Computed values

Formula  Space group  Case  Method  Remark  Result
A-type NiSi2/Si (Pd first, 1/3 Al in plane 1, doping 2.5 × 10²⁰ cm⁻³)  -  -  PBEsol  -  work of separation W_sep 2.29 J/m^2
CsPt5  P6/mmm  (10-10) surface, another cut  PBE  -  E_surf 0.80 J/m^2
Hg3Te2  P-3m1  (11-22) surface  r2SCAN  -  VBM depth below vacuum 5.33 eV
Al3InP3As on −1.6%-strained Si2Ge5Sn (cation first)  -  -  Ours   (r²SCAN)  positive if it keeps its carrier in the second material  valence-band discontinuity ΔEV 1.39 eV